1. calcium copper zinc germanide (Ca2CuZn4Ge3) (space group No. 21), Si_{Ge} defect (4-fold site), on 1 of 9 sublattice sites: GGA-PBEsol substitution energy 0.07 eV
2. HfCoGe (space group Pnma): GGA-PBEsol calculated band gap E_g 0.00 eV
3. HfPt3S3Se5 (space group No. 8), V_{Se}^0 defect (site 2 of 5), vs. pure elements, 24 atoms/cell: r2SCAN+D3(BJ) E_f 1.90 eV
4. indium gallium phosphide (InGa6P7) (space group No. 160), V_{Ga}^0 defect (site 5 of 6), vs. pure elements, 42 atoms/cell: MACE-MPA-0+D3(BJ) (machine-learned potential) E_f 3.10 eV
5. Ca-Pd-In-Ga compound CaPd2InGa (space group No. 129): PET-OMat-S (machine-learned potential) (remark: without LO-TO splitting) top zone-centre optical mode 217 cm-1
6. Se6Si2Sn (space group No. 15): PET-MAD-S 1.6+D3(BJ) (machine-learned potential) heat of formation -0.44 eV atom⁻¹
7. Sc-Hf-Ir compound ScHfIr2 (space group No. 123), (1 1 0) face, 4.4 Å thick film: HISS (remark: doubtful: it includes the strain energy of another functional's geometry) surface formation energy 2.12 J/m²
8. potassium indium phosphide (KInP) (space group No. 12), V_{In}^0 defect, 36-site supercell: DSH (remark: doubtful) total spin magnetic moment of the cell 1 μB